* Zr3NbC4 (zirconium niobium carbide) (R-3m, no. 166): G0W0@r²SCAN inelastic lifetime τ of 2 eV electrons in the G0W0 approximation 10.0 fs, electron IMFP at 2 eV (G0W0) 5.2 nm, electron IMFP at 5 eV (G0W0) 1.3 nm, G0W0 hole lifetime at 2 eV 15.2 fs, hot-hole inelastic mean free path λh at 2 eV from one-shot GW 7.4 nm
* intermetallic CaMgBi2 (P4/nmm, no. 129): G0W0@r²SCAN (remark: a lower bound) inelastic lifetime τ of 2 eV electrons in the G0W0 approximation 32.9 fs, electron IMFP at 2 eV (G0W0) 15.6 nm
* SbTe2 (P-3m1, no. 164), start: r²SCAN: G0W0@r²SCAN inelastic lifetime τ of 2 eV electrons in the G0W0 approximation 15.4 fs, electron IMFP at 2 eV (G0W0) 9.8 nm, G0W0 hole lifetime at 2 eV 3.4 fs, hot-hole inelastic mean free path λh at 2 eV from one-shot GW 2.9 nm, electron IMFP at 5 eV (G0W0) 2.4 nm
* epsilon-TiO: G0W0@r²SCAN inelastic lifetime τ of 2 eV electrons in the G0W0 approximation 5.2 fs, electron IMFP at 2 eV (G0W0) 0.7 nm, electron IMFP at 5 eV (G0W0) 0.4 nm, G0W0 hole lifetime at 2 eV 8.2 fs, hot-hole inelastic mean free path λh at 2 eV from one-shot GW 1.76 nm
* AsTe (Fm-3m, no. 225): G0W0@r²SCAN inelastic lifetime τ of 2 eV electrons in the G0W0 approximation 7.4 fs, electron IMFP at 2 eV (G0W0) 12.1 nm, electron IMFP at 5 eV (G0W0) 2.5 nm, G0W0 hole lifetime at 2 eV 9.5 fs, hot-hole inelastic mean free path λh at 2 eV from one-shot GW 12.6 nm
* Ti2Ta3B6 (Cmmm): G0W0@r²SCAN inelastic lifetime τ of 2 eV electrons in the G0W0 approximation 13.1 fs, electron IMFP at 2 eV (G0W0) 6.4 nm, electron IMFP at 5 eV (G0W0) 1.0 nm, G0W0 hole lifetime at 2 eV 11.0 fs, hot-hole inelastic mean free path λh at 2 eV from one-shot GW 3.4 nm
* rock-salt TiC (Fm-3m): G0W0@r²SCAN inelastic lifetime τ of 2 eV electrons in the G0W0 approximation 19.5 fs, electron IMFP at 2 eV (G0W0) 10.9 nm, electron IMFP at 5 eV (G0W0) 2.2 nm, G0W0 hole lifetime at 2 eV 16.9 fs, hot-hole inelastic mean free path λh at 2 eV from one-shot GW 9.9 nm
* Pd2NbAl (P4/mmm): G0W0@r²SCAN inelastic lifetime τ of 2 eV electrons in the G0W0 approximation 4.5 fs, electron IMFP at 2 eV (G0W0) 2.33 nm, electron IMFP at 5 eV (G0W0) 1.2 nm, G0W0 hole lifetime at 2 eV 5.5 fs, hot-hole inelastic mean free path λh at 2 eV from one-shot GW 3.0 nm